Relaxed structures from a DFT study of a Ga vacancy near the interface of pseudomorphic Al0.25Ga0.75N on GaN(0001)

They can include metastable forms and reference structures, such as a clean host or a free molecule. Learned potentials proposed many of the starting structures, and made any amorphous part.

A periodic cell (Al40Ga279N320, charge +4, net moment 1 μB), relaxed in HSE06:
639
Lattice="12.7344 11.0283 0 -12.7344 11.0283 0 0 0 25.7721" pbc="T T T"
N 0.008 1.839 0.711
N -4.772 4.592 0.709
N -1.582 4.592 0.709
N 1.603 4.591 0.71
N 4.796 4.588 0.689
N 0.008 7.348 0.667
N 3.193 7.349 0.713
N 6.375 7.35 0.67
N -6.362 7.352 0.668
N -3.178 7.352 0.711
N -11.135 10.109 0.713
N -7.954 10.11 0.715
N -4.769 10.108 0.717
N -1.589 10.105 0.718
N 1.6 10.104 0.714
N 4.779 10.105 0.713
N 7.966 10.106 0.712
N 11.145 10.107 0.712
N -9.543 12.867 0.667
N -6.359 12.878 0.691
N -3.177 12.869 0.663
N 0.006 12.866 0.719
N 3.188 12.864 0.669
N 6.372 12.866 0.71
N 9.556 12.865 0.665
N -4.77 15.623 0.679
N -1.588 15.62 0.711
N 1.594 15.622 0.717
N 4.781 15.621 0.712
N -3.179 18.382 0.721
N 0.005 18.381 0.673
N 3.189 18.384 0.713
Ga -3.179 3.67 1.34
Ga 3.194 3.669 1.341
Ga -4.776 6.433 1.342
Ga -1.582 6.433 1.342
Ga 1.591 6.434 1.347
Ga 4.785 6.43 1.345
Ga -6.363 9.18 1.349
Ga 0.007 9.18 1.346
Ga -11.133 11.95 1.346
Ga -4.765 11.949 1.342
Ga -1.589 11.946 1.348
Ga 1.605 11.947 1.347
Ga -7.956 11.951 1.342
Ga 4.776 11.951 1.344
Ga 7.969 11.954 1.343
Ga 11.142 11.953 1.343
Ga -3.178 14.697 1.346
Ga 3.19 14.697 1.345
Ga -4.775 17.461 1.348
Ga 1.595 17.464 1.348
Ga 4.786 17.462 1.343
Ga 0.006 20.215 1.347
Ga 0.006 3.675 1.355
Ga -9.546 9.189 1.359
Ga -3.178 9.185 1.361
Ga 3.189 9.189 1.36
Ga 6.372 9.189 1.35
Ga 9.556 9.197 1.364
Ga -6.356 14.704 1.356
Ga 0.008 14.701 1.361
Ga 6.372 14.704 1.354
Ga -1.576 17.462 1.352
N -3.18 3.674 3.291
N 0.006 3.676 3.301
N 3.193 3.675 3.291
N -4.775 6.434 3.293
N -1.587 6.434 3.293
N 1.595 6.433 3.295
N 4.782 6.43 3.292
N -9.547 9.192 3.304
N -6.365 9.189 3.298
N -3.182 9.19 3.305
N 0.003 9.187 3.296
N 3.187 9.188 3.304
N 6.37 9.185 3.297
N 9.553 9.189 3.306
N -11.135 11.95 3.296
N -1.594 11.949 3.297
N 1.596 11.947 3.297
N 4.776 11.947 3.294
N 7.963 11.947 3.293
N 11.145 11.948 3.293
N -7.954 11.952 3.292
N -4.772 11.951 3.292
N -6.361 14.706 3.298
N -3.185 14.703 3.293
N 0 14.705 3.305
N 3.185 14.701 3.296
N 6.369 14.704 3.3
N -4.775 17.458 3.293
N -1.588 17.461 3.298
N 1.593 17.463 3.297
N 4.779 17.462 3.294
N 0.003 20.217 3.296
Ga 0.003 1.837 3.934
Ga -4.772 4.595 3.932
Ga -1.59 4.595 3.932
Ga 1.597 4.594 3.935
Ga 4.78 4.594 3.94
Ga -3.182 7.349 3.935
Ga 3.187 7.35 3.937
Ga -6.365 7.35 3.938
Ga 0.001 7.351 3.938
Ga 6.37 7.351 3.942
Ga -11.14 10.11 3.936
Ga -7.955 10.111 3.937
Ga -4.774 10.11 3.937
Ga -1.589 10.109 3.937
Ga 1.593 10.109 3.937
Ga 4.778 10.111 3.936
Ga 7.96 10.111 3.937
Ga 11.147 10.111 3.937
Ga -9.546 12.867 3.939
Ga -6.363 12.866 3.94
Ga -3.182 12.866 3.942
Ga 0.003 12.864 3.937
Ga 3.186 12.866 3.939
Ga 6.369 12.866 3.933
Ga 9.553 12.867 3.936
Ga -4.772 15.623 3.944
Ga -1.591 15.622 3.94
Ga 1.596 15.624 3.937
Ga 4.777 15.623 3.934
Ga -3.181 18.379 3.939
Ga 0.004 18.381 3.941
Ga 3.187 18.379 3.936
N 0 1.838 5.887
N -4.776 4.596 5.886
N -1.592 4.596 5.886
N 1.595 4.594 5.889
N 4.778 4.594 5.895
N 6.368 7.35 5.896
N -6.368 7.353 5.89
N -3.184 7.353 5.888
N 0 7.353 5.889
N 3.186 7.351 5.891
N -11.143 10.11 5.889
N -7.959 10.113 5.892
N -4.776 10.113 5.892
N -1.592 10.111 5.89
N 1.591 10.11 5.89
N 4.776 10.11 5.888
N 7.958 10.11 5.889
N 11.143 10.109 5.889
N -9.548 12.868 5.894
N -6.366 12.869 5.895
N -3.186 12.868 5.897
N -0.001 12.866 5.89
N 3.182 12.867 5.891
N 6.366 12.866 5.886
N 9.551 12.866 5.887
N -4.777 15.623 5.898
N -1.596 15.622 5.894
N 1.59 15.624 5.89
N 4.774 15.624 5.888
N -3.186 18.378 5.893
N -0.001 18.38 5.892
N 3.183 18.381 5.89
Ga -3.185 3.677 6.52
Ga -0.001 3.676 6.52
Ga 3.184 3.677 6.529
Ga -4.776 6.432 6.522
Ga -1.593 6.433 6.521
Ga 1.591 6.434 6.521
Ga 4.774 6.432 6.53
Ga -9.552 9.19 6.523
Ga -6.367 9.19 6.523
Ga -3.184 9.19 6.524
Ga -0.001 9.191 6.524
Ga 3.183 9.192 6.522
Ga 6.366 9.193 6.523
Ga 9.55 9.192 6.524
Ga -11.144 11.947 6.522
Ga -7.957 11.948 6.53
Ga -4.777 11.948 6.532
Ga -1.591 11.947 6.526
Ga 1.591 11.948 6.525
Ga 4.775 11.949 6.523
Ga 7.958 11.95 6.522
Ga 11.142 11.948 6.522
Ga -6.367 14.704 6.535
Ga -3.185 14.705 6.534
Ga 0 14.704 6.526
Ga 3.183 14.706 6.524
Ga 6.366 14.705 6.521
Ga -4.775 17.461 6.533
Ga -1.592 17.462 6.526
Ga 1.592 17.461 6.525
Ga 4.774 17.461 6.523
Ga -0.001 20.219 6.525
N -3.187 3.677 8.476
N -0.004 3.677 8.479
N 3.184 3.679 8.491
N -4.779 6.434 8.478
N -1.596 6.434 8.477
N 1.587 6.435 8.478
N 4.772 6.43 8.492
N -9.554 9.19 8.483
N -6.37 9.19 8.48
N -3.186 9.192 8.483
N -0.004 9.193 8.48
N 3.179 9.193 8.481
N 6.363 9.193 8.479
N 9.548 9.191 8.482
N -11.146 11.947 8.479
N -7.957 11.95 8.493
N -1.595 11.949 8.483
N 7.955 11.949 8.477
N 11.139 11.948 8.477
N -4.782 11.95 8.495
N 1.586 11.95 8.482
N 4.771 11.95 8.478
N -6.37 14.705 8.504
N -3.191 14.708 8.496
N -0.005 14.705 8.486
N 3.178 14.707 8.48
N 6.363 14.706 8.479
N -4.778 17.458 8.495
N -1.595 17.462 8.483
N 1.588 17.461 8.482
N 4.771 17.462 8.479
N -0.003 20.218 8.481
Ga -0.005 1.838 9.108
Ga -4.779 4.596 9.109
Ga -1.599 4.597 9.107
Ga 1.584 4.599 9.106
Ga 4.772 4.596 9.126
Ga -6.371 7.349 9.108
Ga -3.188 7.35 9.109
Ga -0.007 7.355 9.106
Ga 3.174 7.356 9.106
Ga 6.363 7.36 9.106
Ga -11.148 10.109 9.11
Ga -7.961 10.104 9.109
Ga -4.78 10.105 9.111
Ga -1.594 10.111 9.113
Ga 1.585 10.114 9.11
Ga 4.771 10.115 9.108
Ga 7.955 10.115 9.108
Ga 11.142 10.113 9.11
Ga -9.558 12.864 9.106
Ga -6.37 12.867 9.13
Ga -3.183 12.865 9.112
Ga -0.003 12.867 9.117
Ga 3.179 12.869 9.109
Ga 6.363 12.868 9.11
Ga 9.547 12.869 9.106
Ga -4.78 15.624 9.13
Ga -1.592 15.627 9.114
Ga 1.589 15.624 9.115
Ga 4.77 15.624 9.111
Ga -3.182 18.384 9.112
Ga -0.002 18.381 9.112
Ga 3.18 18.377 9.111
N -0.006 1.837 11.069
N -4.781 4.597 11.069
N -1.602 4.598 11.068
N 1.583 4.601 11.068
N 4.773 4.594 11.114
N -3.19 7.349 11.07
N -6.374 7.351 11.066
N -0.009 7.356 11.065
N 3.171 7.357 11.068
N 6.361 7.363 11.067
N -11.152 10.108 11.072
N -7.963 10.105 11.072
N -4.784 10.107 11.075
N -1.597 10.114 11.077
N 1.58 10.117 11.072
N 4.769 10.117 11.069
N 7.952 10.116 11.069
N 11.142 10.114 11.071
N -9.561 12.863 11.067
N -6.372 12.872 11.119
N -3.186 12.866 11.075
N -0.009 12.868 11.081
N 3.175 12.87 11.067
N 6.361 12.867 11.069
N 9.545 12.869 11.063
N -4.787 15.623 11.12
N -1.599 15.628 11.078
N 1.584 15.625 11.078
N 4.765 15.625 11.071
N -3.183 18.383 11.076
N -0.007 18.38 11.072
N 3.176 18.375 11.073
Ga -3.193 3.676 11.699
Ga -0.014 3.677 11.685
Ga 3.156 3.668 11.686
Ga -4.784 6.432 11.7
Ga -1.598 6.434 11.699
Ga 1.577 6.44 11.696
Ga 4.765 6.458 11.684
Ga -9.561 9.183 11.689
Ga -6.374 9.181 11.7
Ga -3.186 9.184 11.689
Ga -0.006 9.19 11.701
Ga 3.174 9.202 11.685
Ga 6.36 9.206 11.696
Ga 9.547 9.202 11.686
Ga -11.156 11.943 11.699
Ga -7.983 11.935 11.69
Ga -4.763 11.936 11.697
Ga -1.595 11.947 11.711
Ga 1.588 11.954 11.703
Ga 4.766 11.957 11.7
Ga 7.954 11.956 11.7
Ga 11.132 11.952 11.699
Ga -6.375 14.706 11.727
Ga -3.173 14.697 11.697
Ga -0.005 14.707 11.702
Ga 3.177 14.705 11.705
Ga 6.36 14.707 11.69
Ga -4.781 17.487 11.689
Ga -1.592 17.463 11.708
Ga 1.584 17.461 11.707
Ga 4.77 17.46 11.702
Ga -0.008 20.216 11.703
N -0.017 3.675 13.64
N -9.566 9.182 13.644
N -3.185 9.183 13.645
N 3.171 9.207 13.641
N 9.545 9.206 13.642
N 6.356 14.708 13.643
N -3.195 3.643 13.665
N 3.148 3.635 13.659
N -4.813 6.45 13.666
N -1.569 6.449 13.665
N 1.551 6.455 13.667
N 4.786 6.482 13.655
N -6.375 9.152 13.67
N -0.008 9.16 13.669
N 6.357 9.173 13.663
N -8.015 11.945 13.663
N -4.732 11.948 13.675
N -11.125 11.961 13.667
N -1.633 11.969 13.687
N 1.61 11.973 13.671
N 4.735 11.975 13.667
N 7.98 11.972 13.666
N 11.104 11.969 13.666
N -3.175 14.665 13.675
N -0.015 14.709 13.664
N 3.17 14.675 13.672
N -4.809 17.512 13.664
N -1.571 17.472 13.684
N 1.549 17.476 13.675
N 4.796 17.478 13.668
N -0.011 20.181 13.671
N -6.378 14.708 13.839
Ga 4.672 4.653 14.208
Al 6.352 7.381 14.245
Ga -6.376 12.762 14.217
Ga -4.701 15.684 14.213
Ga -0.013 1.84 14.272
Ga -4.788 4.593 14.275
Ga -1.608 4.594 14.273
Ga 1.553 4.602 14.269
Al -6.376 7.342 14.262
Ga -3.191 7.343 14.274
Al -0.015 7.357 14.26
Ga 3.154 7.383 14.268
Ga -11.154 10.103 14.274
Ga -7.978 10.079 14.273
Ga -4.773 10.078 14.274
Ga -1.599 10.105 14.277
Ga 1.579 10.121 14.274
Ga 4.762 10.126 14.271
Ga 7.953 10.124 14.273
Ga 11.137 10.119 14.275
Al -9.574 12.858 14.256
Al -3.183 12.867 14.282
Ga -0.005 12.871 14.285
Al 3.174 12.873 14.265
Ga 6.359 12.875 14.275
Al 9.542 12.871 14.261
Ga -1.591 15.623 14.305
Ga 1.582 15.623 14.287
Ga 4.767 15.622 14.278
Ga -3.172 18.413 14.269
Al -0.005 18.381 14.27
Ga 3.173 18.372 14.277
N 6.344 7.37 16.147
Al -6.39 14.709 16.113
N -0.004 1.874 16.235
N -4.816 4.577 16.237
N -1.571 4.577 16.235
N 1.549 4.581 16.236
N 4.762 4.603 16.22
N -6.377 7.346 16.163
N -3.19 7.382 16.236
N -0.011 7.356 16.162
N 3.168 7.4 16.236
N -11.12 10.09 16.239
N -7.998 10.085 16.241
N -4.752 10.083 16.243
N -1.634 10.097 16.243
N 1.608 10.101 16.238
N 4.732 10.104 16.235
N 7.981 10.098 16.239
N 11.108 10.098 16.238
N -9.556 12.867 16.162
N -6.374 12.874 16.232
N -3.207 12.89 16.209
N 3.169 12.872 16.165
N 6.359 12.905 16.237
N 9.544 12.869 16.162
N -4.811 15.643 16.234
N 4.79 15.604 16.24
N -3.187 18.429 16.234
N -0.016 18.375 16.174
N 3.171 18.409 16.24
N -0.017 12.907 16.251
N -1.621 15.594 16.304
N 1.531 15.603 16.253
Ga -3.195 3.67 16.834
Al -0.018 3.674 16.823
Ga 3.156 3.664 16.804
Ga -4.789 6.43 16.836
Ga -1.594 6.432 16.833
Ga 1.569 6.444 16.824
Ga 4.766 6.465 16.798
Al -9.567 9.178 16.826
Ga -6.377 9.164 16.829
Al -3.183 9.175 16.828
Ga -0.006 9.184 16.832
Al 3.17 9.21 16.822
Ga 6.353 9.212 16.825
Al 9.546 9.21 16.826
Ga -11.153 11.944 16.832
Ga -7.987 11.937 16.809
Ga -4.772 11.927 16.819
Ga -1.597 11.948 16.837
Ga 1.591 11.959 16.838
Ga 4.759 11.968 16.832
Ga 7.958 11.964 16.834
Ga 11.127 11.958 16.832
Ga 3.168 14.7 16.838
Al 6.356 14.707 16.833
Ga -4.799 17.502 16.78
Ga -1.597 17.474 16.842
Ga 1.574 17.462 16.841
Ga 4.772 17.458 16.837
Ga -0.01 20.212 16.835
Ga -3.258 14.709 16.872
Al -0.025 14.702 16.853
N -0.01 3.67 18.721
N -9.569 9.177 18.724
N -3.168 9.169 18.726
N 3.175 9.214 18.722
N 9.554 9.217 18.729
N 6.358 14.708 18.728
N -4.813 17.762 18.712
N -3.19 3.64 18.795
N 3.183 3.632 18.78
N -4.81 6.448 18.797
N -1.556 6.443 18.795
N 1.56 6.451 18.793
N 4.799 6.477 18.778
N -6.375 9.14 18.797
N 0.003 9.15 18.795
N 6.349 9.186 18.794
N -4.73 11.921 18.794
N -11.104 11.968 18.795
N -7.996 11.959 18.783
N -1.626 11.964 18.801
N 1.613 11.976 18.802
N 4.733 11.985 18.795
N 7.987 11.975 18.797
N 11.111 11.976 18.794
N -0.053 14.704 18.753
N 3.163 14.671 18.799
N -1.571 17.479 18.816
N 1.545 17.475 18.803
N 4.798 17.476 18.798
N -0.005 20.182 18.799
N -3.357 14.693 19.007
Ga -0.003 1.843 19.402
Ga -4.789 4.586 19.403
Ga -1.601 4.586 19.403
Ga 1.52 4.6 19.401
Al -6.373 7.326 19.403
Ga -3.18 7.33 19.405
Al -0.011 7.351 19.401
Ga 3.129 7.422 19.401
Al 6.314 7.419 19.407
Ga -7.994 10.032 19.406
Ga -4.75 10.005 19.411
Ga -11.143 10.103 19.404
Ga -1.588 10.08 19.408
Ga 1.585 10.122 19.406
Ga 4.75 10.144 19.397
Ga 7.962 10.13 19.398
Ga 11.149 10.13 19.4
Al -9.561 12.855 19.41
Ga 0.002 12.871 19.422
Al 3.176 12.877 19.404
Ga 6.363 12.885 19.402
Al 9.548 12.873 19.4
Ga 1.579 15.62 19.41
Ga 4.774 15.615 19.404
Ga -3.134 18.44 19.406
Al 0.01 18.391 19.41
Ga 3.175 18.369 19.406
Ga 4.465 4.787 19.491
Ga -6.358 12.487 19.508
Al -3.171 12.745 19.459
Ga -1.556 15.666 19.477
N -4.576 14.975 19.62
N -4.643 15.146 20.87
N 4.833 4.579 21.322
N -6.365 7.343 21.291
N 0.011 7.339 21.288
N 6.359 7.36 21.286
N -3.146 12.784 21.317
N -9.539 12.86 21.29
N 3.184 12.868 21.293
N 9.557 12.867 21.29
N 0.004 18.384 21.298
N 0.013 1.879 21.357
N -4.804 4.571 21.36
N -1.55 4.571 21.358
N 1.578 4.572 21.352
N -3.178 7.375 21.36
N 3.197 7.384 21.354
N -11.102 10.09 21.36
N -7.99 10.075 21.356
N -4.737 10.065 21.36
N -1.611 10.06 21.361
N 1.627 10.085 21.361
N 4.733 10.101 21.355
N 7.997 10.091 21.361
N 11.133 10.108 21.357
N -6.367 12.839 21.352
N 0.008 12.896 21.374
N 6.369 12.903 21.36
N -1.508 15.616 21.399
N 1.573 15.605 21.365
N 4.812 15.601 21.36
N -3.147 18.442 21.36
N 3.185 18.412 21.361
Al -6.401 14.63 21.88
Ga 3.158 3.636 21.993
Ga -3.181 3.669 21.971
Al 0 3.674 21.974
Ga -4.78 6.426 21.974
Ga -1.579 6.427 21.974
Ga 1.584 6.435 21.977
Ga 4.781 6.464 22.006
Al -9.555 9.174 21.978
Ga -6.367 9.154 21.982
Al -3.169 9.161 21.981
Ga 0.015 9.16 21.978
Al 3.182 9.197 21.978
Ga 6.348 9.259 21.981
Al 9.586 9.256 21.978
Ga -11.144 11.942 21.976
Ga -8.007 11.905 22.004
Ga -4.728 11.89 22.017
Ga -1.543 11.891 22
Ga 1.616 11.944 21.981
Ga 4.767 11.971 21.976
Ga 7.971 11.971 21.973
Ga 11.143 11.97 21.974
Ga -3.017 14.594 21.976
Al 0.053 14.691 21.997
Ga 3.198 14.696 21.977
Al 6.372 14.705 21.972
Ga -1.546 17.478 22.012
Ga 1.595 17.463 21.98
Ga 4.786 17.456 21.974
Ga 0.013 20.216 21.979
Ga -4.766 17.836 22.072
N -6.326 14.713 23.754
N -3.175 3.636 23.922
N 3.206 3.635 23.919
N 0.015 3.676 23.86
N -1.549 6.449 23.923
N 1.569 6.448 23.922
N 4.821 6.448 23.925
N -4.804 6.45 23.924
N -6.362 9.148 23.927
N 0.009 9.143 23.927
N 6.374 9.148 23.92
N -9.543 9.191 23.864
N -3.176 9.185 23.866
N 3.192 9.183 23.862
N 9.558 9.19 23.86
N -11.097 11.968 23.922
N -7.983 11.967 23.929
N -4.731 11.957 23.935
N -1.612 11.956 23.937
N 1.635 11.961 23.929
N 4.747 11.964 23.925
N 8 11.966 23.923
N 11.117 11.97 23.924
N -3.175 14.66 23.887
N 0.011 14.698 23.876
N 3.19 14.662 23.927
N 6.373 14.702 23.861
N -4.799 17.487 23.913
N -1.548 17.483 23.942
N 1.563 17.48 23.928
N 4.814 17.479 23.925
N 0.007 20.18 23.927
Ga 0.008 1.845 24.539
Ga -4.774 4.589 24.535
Ga -1.581 4.589 24.536
Ga 1.593 4.593 24.543
Ga 4.802 4.586 24.521
Al -6.362 7.343 24.547
Ga -3.178 7.347 24.538
Al 0.004 7.346 24.547
Ga 3.179 7.36 24.547
Ga -11.129 10.107 24.542
Ga -7.957 10.094 24.549
Ga -1.587 10.091 24.549
Ga 1.601 10.103 24.542
Ga 4.769 10.113 24.544
Ga 7.972 10.117 24.543
Ga 11.153 10.117 24.543
Ga -6.354 12.869 24.524
Al 3.191 12.866 24.549
Ga 6.373 12.874 24.537
Al 9.557 12.869 24.544
Ga -4.762 15.609 24.516
Ga -1.564 15.62 24.548
Ga 1.603 15.621 24.547
Ga 4.788 15.618 24.538
Ga 3.193 18.382 24.54
Al 6.354 7.366 24.569
Ga -4.764 10.084 24.552
Al -3.167 12.85 24.552
Al -9.547 12.861 24.554
Ga 0.016 12.863 24.551
Ga -3.143 18.405 24.57
Al 0.02 18.386 24.557
